A (100)-oriented surface of vanadium dioxide(R) (slab thickness = 6.8 Å) was studied in DFT (r2SCAN) (remark: doubtful: it includes the strain energy of another functional's geometry), where its surface energy γ equals 0.85 J/m2. Within CHGNet 0.3.0 (machine-learned potential), a (001)-oriented surface of β-molybdenum monoboride (Cmcm) (slab thickness = 9.2 Å) is found to have a surface energy γ of 2.09 J/m2. Within BLYP, a (010)-oriented surface of orthorhombic dimolybdenum carbide (slab thickness = 6.1 Å) is found to have a workfunction of 3.54 eV. In experiments on Mo2C (phase not stated), the work function is 4.74 eV. Pd2Rh (C2/m) was studied in DFT (PBE), where its volume equals 14.9 A^3/atom. ZrTi4N5 (I4/m) was studied in PET-OMAD-S (machine-learned potential), where its G_VRH equals 145.8 GPa, its VRH-averaged elastic modulus E equals 366.2 GPa, its elastic constant C11 equals 508.5 GPa, its elastic constant C12 equals 136.5 GPa, its elastic constant C13 equals 103.7 GPa and its elastic constant C33 equals 548.8 GPa. Within DFT-LDA, the (100) surface of Sr2TiSnO6 (I4/m) (5.5 Å film) is found to have an E_vac − E_CBM of 2.70 eV. The (100) surface of HfSnO4 (Cmmm) (13.7 Å film) was studied in DFT (PBE), where its nearest-neighbor distance averaged over all atoms equals 2.037 Å, its extent of the slab's atomic coordinates along the surface normal equals 13.03 Å and its minimum interatomic distance equals 1.965 Å. A (11-20)-oriented surface of C2GeSi (R3m) (slab thickness = 9.5 Å) was studied in DFT (PBEsol), where its workfunction equals 4.72 eV.